Simulation summary

formula; symmetry; system; functional; remark; surface energy γ [J/m^2]
(001)-oriented rutile iridium(IV) oxide surface; -; 6.3 Å slab; DFT-PBE; doubtful: it includes the strain energy of another functional's geometry; 2.29
(010)-oriented GeSi₄C surface; Imm2; 7.3 Å slab; revPBE; doubtful: it includes the strain energy of another functional's geometry; 1.20